Task: estimate the PET-MAD corrected by r2SCAN+rVV10, by classical dynamics result for WTaAgS4 (Cmcm) (element: Ag, temperature: 600, vacancies: 0).
Answer: log Ag tracer diffusivity (or upper bound) in the defect-free crystal at 600 K -4.52 log₁₀ of cm²/s, log₁₀ Ag-ion conductivity (or upper bound) of the defect-free crystal at 600 K from MD with a DFT-corrected potential 0.34 S/cm and activation energy for Ag diffusion in the perfect crystal from MD with a DFT-corrected potential 0.15 eV